DFT results

Within r2SCAN, Ti3Ni5 [P4/mmm] is found to have a reflectance (450 nm) of 57 %, a reflectance (550 nm) of 52 %, a reflectance (633 nm) of 49 % and a reflectance (650 nm) of 48 %.
the Ba-Pd-Ga compound BaPd4Ga4 [I4/m] was studied in r2SCAN, where its reflectance (450 nm) equals 49 %, its reflectance (550 nm) equals 56 %, its reflectance (633 nm) equals 63 % and its reflectance (650 nm) equals 63 %.
Within r2SCAN, the scandium ruthenium gallium carbide Sc2RuGaC [P4/mmm] is found to have a reflectance (450 nm) of 50 %, a reflectance (550 nm) of 47 %, a reflectance (633 nm) of 53 % and a reflectance (650 nm) of 54 %.
the europium technetium oxide EuTc2O8 [P-3m1] was studied in r2SCAN+rVV10, where its reflectance (450 nm) equals 13 %, its reflectance (550 nm) equals 17 %, its reflectance (633 nm) equals 14 % and its reflectance (650 nm) equals 13 %.
B2Rh5Sc2Si [P4/mbm] was studied in r2SCAN, where its reflectance (450 nm) equals 43 %, its reflectance (550 nm) equals 48 %, its reflectance (633 nm) equals 47 % and its reflectance (650 nm) equals 47 %.
Within r2SCAN, the W-Rh-Pt compound WRh5Pt6 [Immm] is found to have a reflectance (450 nm) of 72 %, a reflectance (550 nm) of 74 %, a reflectance (633 nm) of 74 % and a reflectance (650 nm) of 75 %.
Within r2SCAN, AsS5Y6 [C2/m] is found to have a reflectance (450 nm) of 5 %, a reflectance (550 nm) of 59 %, a reflectance (633 nm) of 81 % and a reflectance (650 nm) of 83 %.
Within r2SCAN, the barium magnesium germanide BaMg5Ge2 [Immm] is found to have a reflectance (450 nm) of 58 %, a reflectance (550 nm) of 55 %, a reflectance (633 nm) of 52 % and a reflectance (650 nm) of 52 %.
the Ti-Au-Ga compound Ti3Au2Ga [P4/mmm] was studied in r2SCAN, where its reflectance (450 nm) equals 49 %, its reflectance (550 nm) equals 49 %, its reflectance (633 nm) equals 49 % and its reflectance (650 nm) equals 50 %.
Within r2SCAN, the nickel rhodium selenide Ni2RhSe4 [P-1] is found to have a reflectance (450 nm) of 49 %, a reflectance (550 nm) of 52 %, a reflectance (633 nm) of 51 % and a reflectance (650 nm) of 51 %.
Within r2SCAN+rVV10, Rb2PdI6 [Fm-3m] is found to have a reflectance (450 nm) of 16 %, a reflectance (550 nm) of 6 %, a reflectance (633 nm) of 30 % and a reflectance (650 nm) of 35 %.
the Li-Rh-Al compound Li2RhAl [F-43m] was studied in r2SCAN, where its reflectance (450 nm) equals 61 %, its reflectance (550 nm) equals 66 %, its reflectance (633 nm) equals 68 % and its reflectance (650 nm) equals 67 %.
ordered Mg1.5Zn3.5Au [R-3m] was studied in r2SCAN, where its reflectance (450 nm) equals 74 %, its reflectance (550 nm) equals 76 %, its reflectance (633 nm) equals 74 % and its reflectance (650 nm) equals 75 %.
Within r2SCAN, Ti6C3O2N [C2/m] is found to have a reflectance (450 nm) of 25 %, a reflectance (550 nm) of 33 %, a reflectance (633 nm) of 57 % and a reflectance (650 nm) of 61 %.
Within r2SCAN, the scandium magnesium oxide Sc3MgO [Cmcm] is found to have a reflectance (450 nm) of 45 %, a reflectance (550 nm) of 46 %, a reflectance (633 nm) of 51 % and a reflectance (650 nm) of 52 %.
Within r2SCAN, 6H-AlCaSi is found to have a reflectance (450 nm) of 41 %, a reflectance (550 nm) of 42 %, a reflectance (633 nm) of 38 % and a reflectance (650 nm) of 37 %.
Within r2SCAN+rVV10, the La-Co-Bi compound La3CoBi [I4/mcm] is found to have a reflectance (450 nm) of 47 %, a reflectance (550 nm) of 45 %, a reflectance (633 nm) of 41 % and a reflectance (650 nm) of 41 %.
Within r2SCAN, the Ca-Ag-Zn compound CaAg3Zn2 [Cmcm] is found to have a reflectance (450 nm) of 69 %, a reflectance (550 nm) of 74 %, a reflectance (633 nm) of 73 % and a reflectance (650 nm) of 73 %.
Within r2SCAN, IrNb3S6 [P6322] is found to have a reflectance (450 nm) of 37 %, a reflectance (550 nm) of 40 %, a reflectance (633 nm) of 42 % and a reflectance (650 nm) of 42 %.
Within r2SCAN, the Cu-Au-Ga compound CuAuGa [Ama2] is found to have a reflectance (450 nm) of 60 %, a reflectance (550 nm) of 62 %, a reflectance (633 nm) of 70 % and a reflectance (650 nm) of 71 %.
Within r2SCAN, the nickel gold antimonide NiAuSb4 [P21/c] is found to have a reflectance (450 nm) of 66 %, a reflectance (550 nm) of 66 %, a reflectance (633 nm) of 65 % and a reflectance (650 nm) of 65 %.
the Y-Pt compound Y5Pt6 [Cmmm] was studied in r2SCAN, where its reflectance (450 nm) equals 50 %, its reflectance (550 nm) equals 49 %, its reflectance (633 nm) equals 42 % and its reflectance (650 nm) equals 42 %.
Within r2SCAN, the Ti-Co-Sn compound Ti2Co2Sn [R-3m] is found to have a reflectance (450 nm) of 56 %, a reflectance (550 nm) of 53 %, a reflectance (633 nm) of 55 % and a reflectance (650 nm) of 56 %.
the V-Ni-Ga compound VNi4Ga [C2/m] was studied in r2SCAN, where its reflectance (450 nm) equals 63 %, its reflectance (550 nm) equals 67 %, its reflectance (633 nm) equals 63 % and its reflectance (650 nm) equals 62 %.